Crystal & Space group & Case & Theory & Remark & Result \\
\hline
zinc-blende GaAs & F-43m & Cu on Ga's site, in its lowest form at each charge & DFT (r2SCAN) & - & relaxation volume (charge -2, Fermi level at the valence band top) -4.3 Å³; relaxation volume (charge -2, Fermi level at the conduction band bottom) -39.8 Å³; slope of the formation energy with tensile biaxial strain in the (001) plane (charge -2, Fermi level at the valence band top) 22 meV/%; slope of the formation energy with tensile strain under uniaxial stress along [110] (charge -2, Fermi level at the valence band top) 11 meV/% \\
SiC (carborundum) & F-43m, #216 & Sn_Si at the ISF on the (111) plane, charge state 0 & r2SCAN (VASP) & - & relaxation volume (far from the fault) 9.7 Å³ \\
CoSi (cobalt monosilicide) & P213, #198 & Ag-on-Si substitution & DFT (r2SCAN) & it's magnetic in only some functionals & relaxation volume (216-site supercell) 9.1 Å³; distance from the defect atom to the nearest Co atom 2.48 Å; Bader charge of the Ag defect atom -0.22 e \\
zinc-blende GaP & F-43m & Ti on Ga's site, in its lowest form at each charge & hybrid DFT (HSE06) & not checked against measurements & relaxation volume (charge -1, Fermi level at the valence band top) 7.0 Å³; relaxation volume (charge -1, Fermi level at the conduction band bottom) 10.2 Å³; slope of the formation energy with tensile biaxial strain in the (001) plane (charge -1, Fermi level at the valence band top) -44 meV/%; slope of the formation energy with tensile strain under uniaxial stress along [110] (charge -1, Fermi level at the valence band top) -21 meV/% \\